DFT results

formula; symmetry; case; theory; work function [eV]
CaPt2Be2; I4/mmm; (103) face; LDA; 4.33
TiW3; Immm; (013) face; r2SCAN; 3.99